We ran r2SCAN+rVV10 on In₂SbTe (P4/mmm) (remark: metallic, and in good metals electrons carry most of the heat) and found that its electronic thermal conductivity by Wiedemann Franz at 300 K (r2SCAN) is 34 W/(m K), its bulk over shear modulus is 1.89, its longitudinal sound speed is 3.68 km/s, its transverse sound speed is 2.05 km/s, its mean sound speed is 2.28 km/s, its Debye temperature is 222 K and its minimum lattice thermal conductivity is 0.46 W/(m K).